Compound	Space group	Functional	Result
Sc6SiBi2	P-62m	r²SCAN	saturation magnetisation μ_0M_s 0.22 T; Fermi-level spin polarization -15 %
intermetallic LaCu5Ga2	Immm	r²SCAN	E_form -0.2 eV atom⁻¹